Cd1 Cl1 F2 Tl1 (space group No. 99) by r2SCAN+rVV10 => electron DOS effective mass 0.57 m_e, CB effective density of states at 300 K 1.1e+19 per cm³, splitting between the lowest and second-lowest conduction bands 2.83 eV, m$_{h}$ 0.91 m_e, DOS effective mass m*$_{DOS}$ (holes) 3.5 m_e, effective density of states in the valence band at 300 K 1.6e+20 per cm³
Co1 Rb1 Se3 V1 (space group No. 11) by DFT-r2SCAN => electron DOS effective mass 14 m_e, CB effective density of states at 300 K 1.3e+21 per cm³, energy separation to the next conduction band of the same spin 0.00 eV, m$_{h}$ 2.6 m_e, DOS effective mass m*$_{DOS}$ (holes) 3.8 m_e, effective density of states in the valence band at 300 K 1.9e+20 per cm³
Cl8 Fe2 Mg1 (space group No. 12) by r2SCAN+U+rVV10 => electron DOS effective mass 17 m_e, CB effective density of states at 300 K 1.8e+21 per cm³, energy separation to the next conduction band of the same spin 0.00 eV, m$_{h}$ 5.7 m_e, DOS effective mass m*$_{DOS}$ (holes) 12 m_e, effective density of states in the valence band at 300 K 1e+21 per cm³
MgInRhO4 (space group P4122) by DFT-r2SCAN => electron DOS effective mass 1.5 m_e, CB effective density of states at 300 K 4.8e+19 per cm³, splitting between the lowest and second-lowest conduction bands 0.00 eV, m$_{h}$ 3.1 m_e, DOS effective mass m*$_{DOS}$ (holes) 3.0 m_e, effective density of states in the valence band at 300 K 1.3e+20 per cm³
Cs1 S1 Se2 V1 (space group No. 2) by r2SCAN+rVV10 => electron DOS effective mass 7.4 m_e, CB effective density of states at 300 K 5e+20 per cm³, energy separation to the next conduction band of the same spin 0.06 eV, m$_{h}$ 2.0 m_e, DOS effective mass m*$_{DOS}$ (holes) 4.9 m_e, effective density of states in the valence band at 300 K 2.7e+20 per cm³
Ba1 Hf1 O8 V2 (space group No. 164) by DFT-r2SCAN => electron DOS effective mass 2.4 m_e, CB effective density of states at 300 K 9.2e+19 per cm³, splitting between the lowest and second-lowest conduction bands 0.00 eV, m$_{h}$ 2.3 m_e, DOS effective mass m*$_{DOS}$ (holes) 4.1 m_e, effective density of states in the valence band at 300 K 2.1e+20 per cm³
C$_{20}$H$_{18}$FeO (space group No. 4) by r2SCAN+rVV10 => electron DOS effective mass 5.2 m_e, CB effective density of states at 300 K 3e+20 per cm³, splitting between the lowest and second-lowest conduction bands 0.00 eV, DOS effective mass m*$_{DOS}$ (holes) 23 m_e, effective density of states in the valence band at 300 K 2.8e+21 per cm³, E(VB) − E(VB−1) 0.00 eV
Ba2CdCl6 (space group P21/c) by r2SCAN+rVV10 => electron DOS effective mass 0.63 m_e, CB effective density of states at 300 K 1.3e+19 per cm³, splitting between the lowest and second-lowest conduction bands 0.61 eV, m$_{h}$ 6.5 m_e, DOS effective mass m*$_{DOS}$ (holes) 10 m_e, effective density of states in the valence band at 300 K 7.9e+20 per cm³
Ca1 Cl2 I2 K2 (space group No. 139) by r2SCAN+rVV10 => electron DOS effective mass 0.37 m_e, CB effective density of states at 300 K 5.6e+18 per cm³, splitting between the lowest and second-lowest conduction bands 0.11 eV, m$_{h}$ 2.8 m_e, DOS effective mass m*$_{DOS}$ (holes) 3.8 m_e, effective density of states in the valence band at 300 K 1.9e+20 per cm³
Nb2 Ni4 O9 (space group No. 60) by r2SCAN+U => electron DOS effective mass 4.5 m_e, CB effective density of states at 300 K 2.4e+20 per cm³, energy separation to the next conduction band of the same spin 0.00 eV, separation between E$_{c}$↑ and E$_{c}$↓ 0.26 eV, m$_{h}$ 5.4 m_e, DOS effective mass m*$_{DOS}$ (holes) 5.5 m_e
N2 Sr1 Zn2 (space group No. 12) by DFT-r2SCAN => electron DOS effective mass 0.14 m_e, CB effective density of states at 300 K 1.4e+18 per cm³, splitting between the lowest and second-lowest conduction bands 2.12 eV, m$_{h}$ 0.75 m_e, DOS effective mass m*$_{DOS}$ (holes) 0.93 m_e, effective density of states in the valence band at 300 K 2.3e+19 per cm³
Ba2CaPbSe4 (space group P2/m) by r2SCAN+rVV10 => electron DOS effective mass 0.71 m_e, CB effective density of states at 300 K 1.5e+19 per cm³, splitting between the lowest and second-lowest conduction bands 0.02 eV, m$_{h}$ 0.82 m_e, DOS effective mass m*$_{DOS}$ (holes) 1.0 m_e, effective density of states in the valence band at 300 K 2.5e+19 per cm³
C$_{7}$H$_{14}$CuN$_{4}$S$_{2}$ (space group No. 4) by r2SCAN+rVV10 => electron DOS effective mass 14 m_e, CB effective density of states at 300 K 1.3e+21 per cm³, energy separation to the next conduction band of the same spin 0.00 eV, separation between E$_{c}$↑ and E$_{c}$↓ 2.97 eV, m$_{h}$ 4.7 m_e, DOS effective mass m*$_{DOS}$ (holes) 3.8 m_e
Ba1 Mn1 O7 P2 (space group No. 14) by r2SCAN+U => electron DOS effective mass 0.61 m_e, CB effective density of states at 300 K 1.2e+19 per cm³, energy separation to the next conduction band of the same spin 0.40 eV, DOS effective mass m*$_{DOS}$ (holes) 26 m_e, effective density of states in the valence band at 300 K 3.3e+21 per cm³, energy separation to the next valence band of the same spin 0.00 eV
Ba1 Mn1 O8 P2 (space group No. 12) by r2SCAN+U => electron DOS effective mass 14 m_e, CB effective density of states at 300 K 1.3e+21 per cm³, energy separation to the next conduction band of the same spin 0.18 eV, m$_{h}$ 2.6 m_e, DOS effective mass m*$_{DOS}$ (holes) 3.8 m_e, effective density of states in the valence band at 300 K 1.8e+20 per cm³
LaMnSbO (space group P4/nmm) by DFT-r2SCAN => electron DOS effective mass 4.5 m_e, CB effective density of states at 300 K 2.4e+20 per cm³, energy separation to the next conduction band of the same spin 0.00 eV, m$_{h}$ 0.55 m_e, DOS effective mass m*$_{DOS}$ (holes) 2.4 m_e, effective density of states in the valence band at 300 K 9.4e+19 per cm³
SrI2-type CaCl$_{2}$ by DFT-r2SCAN => electron DOS effective mass 5.6 m_e, CB effective density of states at 300 K 3.4e+20 per cm³, splitting between the lowest and second-lowest conduction bands 0.00 eV, m$_{h}$ 6.8 m_e, DOS effective mass m*$_{DOS}$ (holes) 12 m_e, effective density of states in the valence band at 300 K 1e+21 per cm³
Fe3Cr2Sb(PO4)6 (space group P1) by r2SCAN+U => electron DOS effective mass 13 m_e, CB effective density of states at 300 K 1.2e+21 per cm³, energy separation to the next conduction band of the same spin 0.07 eV, separation between E$_{c}$↑ and E$_{c}$↓ 0.16 eV, m$_{h}$ 9.1 m_e, DOS effective mass m*$_{DOS}$ (holes) 5.4 m_e
F1 S2 Tl1 Zr1 (space group No. 11) by DFT-r2SCAN => electron DOS effective mass 2.0 m_e, CB effective density of states at 300 K 7e+19 per cm³, splitting between the lowest and second-lowest conduction bands 0.27 eV, m$_{h}$ 0.66 m_e, DOS effective mass m*$_{DOS}$ (holes) 1.3 m_e, effective density of states in the valence band at 300 K 3.5e+19 per cm³
La1 P3 Zn3 (space group No. 194) by DFT-r2SCAN => electron DOS effective mass 1.2 m_e, CB effective density of states at 300 K 3.2e+19 per cm³, splitting between the lowest and second-lowest conduction bands 0.07 eV, m$_{h}$ 0.53 m_e, DOS effective mass m*$_{DOS}$ (holes) 0.88 m_e, effective density of states in the valence band at 300 K 2.1e+19 per cm³
delta-ZnCl$_{2}$ by r2SCAN+rVV10 => electron DOS effective mass 0.44 m_e, CB effective density of states at 300 K 7.3e+18 per cm³, splitting between the lowest and second-lowest conduction bands 1.30 eV, m$_{h}$ 2.6 m_e, DOS effective mass m*$_{DOS}$ (holes) 3.4 m_e, effective density of states in the valence band at 300 K 1.5e+20 per cm³
F1 Gd1 O1 (space group No. 129) by DFT-r2SCAN => electron DOS effective mass 5.3 m_e, CB effective density of states at 300 K 3.1e+20 per cm³, energy separation to the next conduction band of the same spin 0.13 eV, m$_{h}$ 2.4 m_e, DOS effective mass m*$_{DOS}$ (holes) 12 m_e, effective density of states in the valence band at 300 K 9.9e+20 per cm³
K4 Np1 S8 Y3 (space group No. 166) by r2SCAN+rVV10 => electron DOS effective mass 0.65 m_e, CB effective density of states at 300 K 1.3e+19 per cm³, energy separation to the next conduction band of the same spin 0.01 eV, separation between E$_{c}$↑ and E$_{c}$↓ 0.13 eV, m$_{h}$ 2.1 m_e, DOS effective mass m*$_{DOS}$ (holes) 2.7 m_e
CsKTl2Cl8 (space group I-4) by r2SCAN+rVV10 => electron DOS effective mass 0.80 m_e, CB effective density of states at 300 K 1.8e+19 per cm³, splitting between the lowest and second-lowest conduction bands 0.58 eV, m$_{h}$ 11 m_e, DOS effective mass m*$_{DOS}$ (holes) 16 m_e, effective density of states in the valence band at 300 K 1.6e+21 per cm³
Rb2TaBr4F2 (space group C2/m) by r2SCAN+rVV10 => electron DOS effective mass 9.2 m_e, CB effective density of states at 300 K 7e+20 per cm³, energy separation to the next conduction band of the same spin 0.00 eV, m$_{h}$ 25 m_e, DOS effective mass m*$_{DOS}$ (holes) 14 m_e, effective density of states in the valence band at 300 K 1.4e+21 per cm³
C$_{12}$H$_{16}$N$_{2}$O$_{4}$S$_{2}$ (space group No. 4) by r2SCAN+rVV10 => electron DOS effective mass 9.1 m_e, CB effective density of states at 300 K 6.8e+20 per cm³, splitting between the lowest and second-lowest conduction bands 0.02 eV, m$_{h}$ 45 m_e, DOS effective mass m*$_{DOS}$ (holes) 20 m_e, effective density of states in the valence band at 300 K 2.3e+21 per cm³
Cd1 F6 Ni2 (space group No. 136) by r2SCAN+U => electron DOS effective mass 0.50 m_e, CB effective density of states at 300 K 8.7e+18 per cm³, energy separation to the next conduction band of the same spin 0.84 eV, m$_{h}$ 4.8 m_e, DOS effective mass m*$_{DOS}$ (holes) 5.7 m_e, effective density of states in the valence band at 300 K 3.4e+20 per cm³
Bi1 La1 Rb2 Te4 (space group No. 10) by r2SCAN+rVV10 => electron DOS effective mass 0.52 m_e, CB effective density of states at 300 K 9.4e+18 per cm³, splitting between the lowest and second-lowest conduction bands 0.62 eV, m$_{h}$ 0.88 m_e, DOS effective mass m*$_{DOS}$ (holes) 1.2 m_e, effective density of states in the valence band at 300 K 3.3e+19 per cm³
F6 Hf1 Hg1 (space group No. 148) by DFT-r2SCAN => electron DOS effective mass 0.77 m_e, CB effective density of states at 300 K 1.7e+19 per cm³, splitting between the lowest and second-lowest conduction bands 3.46 eV, m$_{h}$ 2.3 m_e, DOS effective mass m*$_{DOS}$ (holes) 7.5 m_e, effective density of states in the valence band at 300 K 5.2e+20 per cm³
Y2ZnTe4 (space group Pnma) by r2SCAN+rVV10 => electron DOS effective mass 0.56 m_e, CB effective density of states at 300 K 1e+19 per cm³, splitting between the lowest and second-lowest conduction bands 0.17 eV, m$_{h}$ 0.49 m_e, DOS effective mass m*$_{DOS}$ (holes) 0.78 m_e, effective density of states in the valence band at 300 K 1.7e+19 per cm³
CsIrHBr6 (space group P1) by r2SCAN+rVV10 => electron DOS effective mass 11 m_e, CB effective density of states at 300 K 9.4e+20 per cm³, energy separation to the next conduction band of the same spin 1.75 eV, m$_{h}$ 4.3 m_e, DOS effective mass m*$_{DOS}$ (holes) 3.4 m_e, effective density of states in the valence band at 300 K 1.6e+20 per cm³
Ag1 Co1 O6 Se2 (space group No. 33) by r2SCAN+U => electron DOS effective mass 0.99 m_e, CB effective density of states at 300 K 2.5e+19 per cm³, splitting between the lowest and second-lowest conduction bands 0.25 eV, m$_{h}$ 3.9 m_e, DOS effective mass m*$_{DOS}$ (holes) 4.2 m_e, effective density of states in the valence band at 300 K 2.2e+20 per cm³